At the PBEsol ΔSCF on r²SCAN+rVV10 geometries level, a Cl atom (in Cl4Ta; bonded to Ta) of reacted TaCl5 (split into Cl4Ta (on Al and N) and Cl (on Al)) on bare AlN(10-10) surface (θ = 1.08 nm⁻²) (remark: not checked against measurements; other products may be lower) shows a core-level Cl 2p3/2 binding-energy shift relative to Cl bonded to Ta in gaseous TaCl5, a mean over 5 such atoms of -2.44 eV.

According to HSE06 ΔSCF on r²SCAN+rVV10 geometries, a Cl atom (bonded to W; accepting an H bond from O; one of 5 alike) of intact adsorbed WCl6 on amorphous HfO2 surface at a coverage of 6.7 OH per nm² (θ = 0.84 nm⁻²) (remark: not checked against measurements; one small patch, and a learned potential made the glass; at best metastable, as a reacted form is lower; a bond of the surface opens) has a Cl 2p3/2 core-electron binding energy shift (ΔCEBE) relative to Cl bound to W in an isolated WCl6 molecule of -3.04 eV.

According to r²SCAN ΔSCF on r²SCAN+rVV10 geometries, a Cl atom (bonded to Hf, and to 2 La of the surface) of intact adsorbed HfCl4 on bare hexagonal La2O3(0001) (coverage 0.83 per nm²) (remark: not checked against measurements; a little less sure, as it converged slowly) has a Cl 2p3/2 core-electron binding energy shift (ΔCEBE) relative to Cl bound to Hf in an isolated HfCl4 molecule of -2.75 eV and a final-state term of ΔBE(Cl 2p3/2) vs. gas-phase HfCl4 (reference Cl bonded to Hf) of -1.22 eV.

According to r²SCAN ΔSCF on r²SCAN+rVV10 geometries, a Cl atom (bonded to 3 Co of the surface) of the adsorbed product of the step SiCl4 → SiCl3* + Cl* on bare Co(0001) (coverage 1.19 per nm²) (remark: not checked against measurements; the product may have lower forms) has a ΔBE(Cl 2p3/2) vs. Cl bonded to Si in SiCl4(g) (adsorbate-free surface work function Φ added) of -3.10 eV, a Cl 2p3/2 BE shift, initial-state part (adsorbate-free surface WF added, reference: Cl bonded to Si in gas-phase SiCl4) of 0.16 eV and a Cl 2p3/2 BE shift due to final-state effects, referenced to Cl bound to Si in SiCl4 vapor (WF of the adsorbate-free surface added to the BE) of -3.26 eV.

At the PBEsol ΔSCF on r²SCAN+rVV10 geometries level, a Cl atom (bonded to W, and to Ir of the surface; Cl-W 2.55 Å, Cl-surface Ir 2.40 Å; one of 2 alike) of intact adsorbed WOCl4 on clean Ir(111) (θ = 0.98 nm⁻²) (remark: not checked against measurements; partly dissociated, with a bond stretched by over 18%; at best metastable, as a reacted form is lower) shows a ΔBE(Cl 2p3/2) vs. Cl bonded to W in WOCl4(g) (adsorbate-free surface work function Φ added) of -2.06 eV.

According to HSE06 ΔSCF on r²SCAN+rVV10 geometries, a Cl atom (bonded to Ga of the surface) of reacted AlCl3 (split into AlCl2 (on Ga and O) and Cl (on Ga)) on clean β-Ga2O3(010) slab (θ = 0.73 nm⁻²) (remark: not checked against measurements; the surface is metastable, as it has a lower form; other products may be lower) has a Cl 2p3/2 core-electron binding energy shift (ΔCEBE) relative to Cl bound to Al in an isolated AlCl3 molecule of -2.18 eV.

According to HSE06 ΔSCF on r²SCAN+rVV10 geometries, a Cl atom (in Cl3Hf; bonded to Hf; accepting an H bond from O; one of 2 alike) of reacted HfCl4 (split into Cl3Hf (on In and O) and Cl (on In)) on hydroxylated bixbyite In2O3(111), with 3.4 bridging OH per nm² (coverage 0.56 per nm²) (remark: not checked against measurements; other products may be lower) has a Cl 2p3/2 core-electron binding energy shift (ΔCEBE) relative to Cl bound to Hf in an isolated HfCl4 molecule of -3.48 eV.

According to r²SCAN ΔSCF on r²SCAN+rVV10 geometries, a Cl atom (bonded to Mo) of intact adsorbed MoCl5 on TiSi2(001) (Strukturbericht C54, clean surface) (θ = 0.64 nm⁻²) (remark: not checked against measurements; the thin slab distorts; the surface is metastable, as it has a lower form; at best metastable, as a reacted form is lower; a charge-transfer final state, so the main line may lie higher) has a ΔBE(Cl 2p3/2) vs. Cl bonded to H in HCl(g) (adsorbate-free surface work function Φ added) of -6.57 eV and a Cl 2p3/2 BE shift due to final-state effects, referenced to Cl bound to H in HCl vapor (WF of the adsorbate-free surface added to the BE) of -3.65 eV.

At the HSE06 ΔSCF on r²SCAN+rVV10 geometries level, a Cl atom (in Cl3Ti; bonded to Ti, and to Zr of the surface) of the adsorbed product of the step TiCl3* → TiCl2* + Cl* (earlier: TiCl4 dissociates at its bond to Cl) on pristine monoclinic ZrO2(-111) (θ = 0.75 nm⁻²) (remark: not checked against measurements; the product may have lower forms) shows a Cl 2p3/2 core-electron binding energy shift (ΔCEBE) relative to Cl bound to Ti in an isolated TiCl4 molecule of -1.63 eV.